Simulation summary

zinc-blende GaP (F-43m), Ge on P's site, net spin 1 μB at charge 0 and 0 μB at charge -1 by DD-r2SCAN => acceptor level (0/-1) above E$_v$ 0.32 eV, acceptor level (0/-1) below E$_c$ 2.04 eV [expt.: GaP (F-43m): defect level above the valence band 257 meV, or 0.257 eV (for Ge, acceptor); GaP (zincblende, F-43m): defect level above the valence band 0.265 eV (for Ge, acceptor, P site)]
(10$\bar{1}$0) surface of LaCl$_3$, top La atom (originally bonded to 8 Cl) carrying 1 H (the surface has 1 Cl fewer), surface area of 1.96 nm² per cell by r2SCAN+rVV10 => net Bader charge on the La atom 2.12 e, distance the La atom is displaced outwards -0.17 angstrom, smallest bond length linking the lanthanum atom to the surface 2.82 angstrom, number of remaining La–surface bonds 7
GaAl$_7$N$_8$ (Cm, No. 8), Al-site Pb, ordered alloy, Wyckoff position 2a, coordinated by 4 N at an average distance of 1.90 Å by r2SCAN with HSE06 band edges (remark: this method missed its lab check on levels) => 0–0 transition energy for hole capture starting from charge state 0 3.32 eV, lattice reorganization energy λ (h⁺ capture, initial q = 0) 0.79 eV, average phonon energy for hole capture in charge state 0 73 meV, lower limit of the Huang-Rhys parameter for hole capture at q = 0 10.9, classical barrier for nonradiative hole capture in charge state 0 2.01 eV, emission bandwidth at room temperature for hole capture by a center of charge 0 0.60 eV
amorphous In-Ga oxide (In:Ga = 1:1), O atom (bonded to 5 In; 3.68 Å from the defect) at an O vacancy (charge +2; the missing O was bonded to 2 In and 2 Ga; nearest metals Ga at 2.0 Å, Ga at 2.1 Å, In at 2.4 Å, In at 2.5 Å and Ga at 3.2 Å) by LAK on r2SCAN geometries (remark: such values missed their lab check; a learned potential made the glass) => C_Q (e²qQ/h) of ¹⁷O 2.19 MHz
Al$_2$SbAs (P$\bar{4}$m2, No. 115), Al-site Mo, ordered phase of the alloy by DD-RSH-CAM (remark: a charge may not be stable) => lowest stable defect charge state -1 e
wurtzite GaN (P63mc), Ca on Ga's site next to Fe on Ga's site, charge +1, spin 5/2, about Cs symmetry, nucleus: N with 3 Ga at 1.97 Å and 1 Ca at 2.31 Å, 5.3 Å from the atom with the most spin by PBEsol on HSE06 geometries (remark: the ground state is unsure; not a gapped ground state in this method) => isotropic ¹⁴N hfcc 2.30 MHz, ¹⁴N anisotropic hyperfine constant b (A∥ = a + 2b) 3.58 MHz, ¹⁴N NQCC 0.49 MHz, Voronoi atomic spin population ρ 0.384 electrons
rock-salt Al$_{0.75}$Sc$_{0.25}$N co-doped with 8.33 at.% Zn and 8.33 at.% Zr (cation basis), relaxed lattice parameters and positions (zero stress), one Al$_{28}$Sc$_{12}$Zr$_4$Zn$_4$N$_{48}$ SQS, no configurational averaging by r2SCAN+rVV10 => ECN of Al 5.8, mean interatomic distance from Al to its bonded neighbors 2.070 angstrom, ECN of Sc 5.8, mean interatomic distance from Sc to its bonded neighbors 2.173 angstrom, ECN of Zn 5.7, mean interatomic distance from Zn to its bonded neighbors 2.191 angstrom
a-In-Ga-O (cation ratio In:Ga = 2:1), O atom (bonded to 4 In and 1 Ga at 2.22 to 2.39 Å), non-defective cell, melt-quench realization 7 by HSE06 on r2SCAN geometries (remark: such values missed their lab check; a learned potential made the glass) => C_Q (e²qQ/h) of ¹⁷O 2.24 MHz
Rh(100) with adsorbed CH$_3$CHCHC by rev-vdW-DF2 => shortest C-Rh distance (adsorbate C, surface Rh) 2.02 angstrom, longest C-C bond length in the adsorbate 1.50 angstrom, intramolecular C–H bond length of the adsorbed species 1.10 angstrom
third transition state in the aqueous cleavage of the B-N bond of B(NH2)2-NHB(NH2)2 (a cluster model of boron nitride) by HF with H3O⁺, 3 further explicit waters, etchant at 1 mol/L, its parts already together, associative path; at this point: H transfer by ωB97M-V/SMD//B3LYP-D4 => WBI of the B–N bond to the leaving group 0.77, IAO atomic charge at the B centre 0.91 e, IAO atomic charge on the departing N atom -0.78 e
AlAs (aluminium arsenide) (F$\bar{4}$3m, No. 216), As PKA, 17.2 eV transferred to an atom coordinated to 4 Al, single event, 144 atoms per cell, 0 K, initial momentum along [0.75 0.4 1], 54° off the direction to a bonded atom, As lying 3.8 Å downrange at a lateral offset of 1.4 Å by r2SCAN molecular dynamics => PE at 674.3 fs, referenced to the perfect lattice 11.07 eV
Ni$_2$Si (dinickel silicide) (Pnma, No. 62), Si-site In by optB86b-vdW on r2SCAN geometries (remark: not checked against measurements) => In impurity formation energy, referenced to bulk In and bulk Si 1.78 eV
non-crystalline HfO$_2$ carrying 6.7 OH per nm² of surface, surface O atom (bonded to 2 Hf, and to S of the adsorbate; accepting an H bond from O; 2.1 Å below the adsorbate-free surface's top heavy atom) beside adsorbed atomic S, surface coverage 0.84 nm⁻² by HSE06 ΔSCF on r2SCAN+rVV10 geometries (remark: its lab check passed, but had no case like this; one small patch, and a learned potential made the glass; a bond of the surface opens) => binding energy E$_b$ of the oxygen 1s level with respect to the vacuum level of the surface without adsorbates (calibrated to one measured line) 536.02 eV, O 1s binding energy shift relative to the substrate peak 1.68 eV
SiH$_3$CH$_3$* on Si-terminated NiSi$_2$(111) precovered with 15.6 Si*/nm², in-plane cell area 1.15 nm² by optB88-vdW//rev-vdW-DF2 (remark: the same calculation in rev-vdW-DF2 missed its lab check on clean surfaces) => energy of adsorption (negative = exothermic) -0.30 eV, ΔE$_{ads}$ relative to the clean surface (positive = weaker adsorption) 0.04 eV
dissociation of adsorbed Ru(chd) into adsorbed Ru and adsorbed chd on Ru(10$\bar{1}$1), chd: 1,3-cyclohexadiene by harmonic transition-state theory on r2SCAN+rVV10//rev-vdW-DF2 (remark: the same calculation in rev-vdW-DF2 missed its lab check on barriers; an adsorbate's ring lies on the surface, and has nearly left its metal; DFT didn't follow the whole path) => log10 k$_f$(200 °C) in s⁻¹ 0.3, log10 k$_f$(300 °C) in s⁻¹ 2.5, log10 k$_f$(400 °C) in s⁻¹ 4.0
Si$_2$N$_2$O (disilicon dinitride oxide) (Cmc2$_1$, No. 36), Si-site Bi, charge -2, spin 1/2, about C1 symmetry, nucleus: O with 2 Si at 1.61 to 1.66 Å, 5.27 Å from the atom with the most spin by HSE06 (remark: this charge is never the stable one) => spin-up minus spin-down p occupation in the atom's PAW sphere 0.005 electrons
gas-phase ligand exchange MoH2(EtCp)2 + SiH2Cl2 → MoH(EtCp)2Cl + SiH3Cl by transition-state theory with Eckart tunneling on r2SCAN-D4//ωB97X-D3(BJ) (remark: not checked against measurements) => log₁₀ of the second-order rate constant (cm³ molecule⁻¹ s⁻¹) in the infinite-pressure limit at 100 °C -32.2, log₁₀ of the second-order rate constant (cm³ molecule⁻¹ s⁻¹) in the infinite-pressure limit at 200 °C -28.8, log₁₀ of the second-order rate constant (cm³ molecule⁻¹ s⁻¹) in the infinite-pressure limit at 300 °C -26.5, log₁₀ of the second-order rate constant (cm³ molecule⁻¹ s⁻¹) in the infinite-pressure limit at 400 °C -24.9
wurtzite ZnO (P63mc), Au on Zn's site, net spin 1 μB at charge +2 and 0 μB at charge +1 by HSE06 (remark: such values missed their lab check) => emission bandwidth at 0 K for electron capture by a center of charge +2 0.39 eV
amorphous In-Ga-Zn oxide (In:Ga:Zn = 1:3:2), O atom (bonded to 2 Ga and 1 Zn at 1.85 to 2.19 Å), defect-free, quenched sample 8 by r2SCAN (remark: such values missed their lab check; a learned potential made the glass) => C_Q (e²qQ/h) of ¹⁷O -3.30 MHz, η$_Q$ 0.88
vacant As site near the interface of Al$_2$O$_3$ with As-terminated GaAs(001), 6.5 Å into the GaAs from interface 1, the upper As-terminated (001) face of GaAs against Al2O3, at a site bonded to 4 Ga by HSE06 (remark: one site in one model; not converged with the cell's size; this method missed its lab check) => effective Hubbard correlation energy U of the defect at charge 0 -0.11 eV
the aqueous oxidation of the Si-H bond of Si(SiH3)2F-H (a cluster model of silicon) by ClO⁻, 3 further explicit waters, etchant at 1 mol/L, multistep oxidation by ωB97M-V/SMD//B3LYP-D4 (remark: this method missed its lab check) => electronic energy of the reactant complex relative to the isolated reactants -38.7 kJ mol⁻¹, ΔE$_{elec}$ of the intermediate (adduct) vs. separated reactants -74.0 kJ mol⁻¹, electronic energy of the second transition state relative to the separated reactants (H-O forms, Si-H breaks and O-Cl breaks) -11.0 kJ/mol, electronic energy of the product complex relative to the isolated reactants -481.1 kJ mol⁻¹
zincblende SiGe, Si-site Pd, an ordered alloy, charge -2, atom: Si with 4 Ge at 2.35 to 2.41 Å, 4.0 Å from the defect by r2SCAN ΔSCF (remark: such values missed their lab check; the ground state's spin is unsure; one k-point can split like atoms by about 0.3 eV; the frozen core may make Si's shifts 10 to 20% too large) => Si 2p BE shift vs. pristine crystal -0.70 eV, Si 2p initial-state CLS vs. defect-free bulk -0.68 eV, ΔE$_B$(Si 2p) due to final-state effects (vs. the pristine host) -0.02 eV
a-In-Zn-O (cation ratio In:Zn = 1:5), Zn atom (bonded to 4 O at 1.88 to 2.11 Å), non-defective cell, melt-quench realization 6 by HSE06 on r2SCAN geometries (remark: such values missed their lab check; a learned potential made the glass) => zinc-67 quadrupolar coupling C_Q -24.4 MHz
aqueous cleavage of the Si-O bond of Si(C(CH3)3)(CH3)2-OSiH3 (a cluster model of a silylated oxide or low-k film) by acid hydrolysis with H3O⁺, reactants plus 3 explicit H2O, etchant conc. 1 M, direct non-adduct route by ωB97M-V/C-PCM//B3LYP-D4 (remark: this method missed its lab check; probably too high, as the hydronium must stay beside the bond) => Gibbs free energy barrier at 25 °C (largest rise from the reactants or any preceding minimum) 112.4 kJ mol⁻¹, log10 of the reaction rate per bond in 1/s from the Eyring equation at 25 °C with 1 M etchant -6.9
CH$_2$CH$_2$OH(ads) on CO-precovered Mo(110) with a CO areal density of 10.7 × 10^14 cm⁻², in-plane cell area 1.12 nm² by optB88-vdW//rev-vdW-DF2 (remark: the same calculation in rev-vdW-DF2 missed its lab check on clean surfaces) => reaction energy to form it from the gases CH$_4$, H$_2$O and H$_2$ 1.97 eV, ΔE$_{ads}$ relative to the clean surface (positive = weaker adsorption) 1.09 eV
unsupported (001) nanosheet comprising 6 cationic layers of m-ZrO$_2$ (P21/c), 2×1 cell, bare, 1 Be_Zr + 1 V_O per 54 Å² cell, dopants in the second cation layer by r2SCAN on r2SCAN+rVV10 geometries (remark: the same calculation in r2SCAN+rVV10 missed its lab check; the doped film is only metastable with the dopants in the middle) => Be segregation energy relative to the film centre, negative when favourable -0.668 eV per Be
AlH(CH$_3$)* on Al$_3$Ti(110) (Al-terminated) with 15.0 F per nm² pre-adsorbed, in-plane cell area 1.4 nm² by r2SCAN+rVV10//rev-vdW-DF2 (remark: the same calculation in rev-vdW-DF2 missed its lab check on clean surfaces; the surface itself rearranges; the layer has a lower arrangement that the search missed; may include a further rebuilding of the surface) => E$_{form}$ (ref. Al(s), CH$_4$(g)) -0.21 eV
c-diindium trioxide, In-site Er, In(C2) site, q = +2, without phonon-carrier scattering, n$_{def}$ = 1e20 cm⁻³ by PBEsol (partly with r2SCAN force constants) + T-matrix and Boltzmann transport (remark: the same calculation in r2SCAN missed its lab check on dopants that give free carriers; the defect's scattering is probably a little low) => lattice thermal conductivity at room temperature with defect scattering from force-constant changes only 10.8 W/m-K
a Si dangling bond (backed by three Si) near the interface of Al2O3 on Si(001), 0.5 Å into the Si from interface 2, the lower (001) face of Si against Al2O3, total charge 0, reaction: Si-H + HF → Si-F + H2 by r2SCAN + harmonic transition-state theory (remark: one path at one site in one model; only H's modes are counted; no tunnelling; not checked against measurements) => forward H/D kinetic isotope effect at 125 °C 2.5, forward H/D kinetic isotope effect at 400 °C 1.9, H/D KIE for the reverse step at 125 °C 1.9, H/D KIE for the reverse step at 400 °C 1.8
Ca-substituted GaN (P63mc, Ga-site dopant fraction 2.78%, dopant concentration 1.2×10²¹ cm⁻³), periodic dopants in the neutral charge state, lattice vectors of the r2SCAN-relaxed undoped host, spin-orbit effects omitted by r2SCAN (remark: not checked against measurements; its carriers are neither clearly free nor bound; the valence band edge is ill-defined) => ΔE on doping, lowest split VBM level (minority spin) -0.110 eV, host VBM character of the lowest VBM-derived minority-spin level 48 %, shift due to doping of the second-lowest minority-spin level arising from the splitting of the valence band maximum (VBM) 0.164 eV, share of the valence-band-edge spectral weight in its second-lowest split component (minority spin) 48 %
SiHCl$_2$–Cl bond-breaking step SiHCl$_3$* → SiHCl$_2$* + Cl* on Si-terminated Mo$_3$Si(110) with 3.0 CO nm⁻² preadsorbed, in-plane cell area 1.35 nm² by harmonic transition-state theory on optB88-vdW//rev-vdW-DF2 (remark: the same calculation in rev-vdW-DF2 missed its lab check on clean surfaces' barriers; any barrier to entering the layer is left out; DFT didn't follow the whole path) => log10 of the probability of reaction per impinging gas molecule at 300 °C, provided the layer does not block it -0.1
outward diffusion of F at the W(110) surface, 1.8 F atoms/nm², from its most stable site 2.15 to 4.3 Å deep to that up to 2.15 Å deep by RPBE on rescaled rev-vdW-DF2 geometries (remark: not checked against measurements; not the effective barrier, as the route passes a lower minimum that would trap the atom) => saddle-point energy relative to the initial site, ZPE not included 0.93 eV